Computed values

Rh4Ni (space group Immm)
functional: WC
mean density of states in a window of roughly ±0.2 eV centred on EF: 1.502 states/eV per atom

In3GaPAs3 (space group P1)
functional: r²SCAN
a: 4.201 Å
length of lattice vector b: 7.283 Å
unit-cell edge length c: 7.285 Å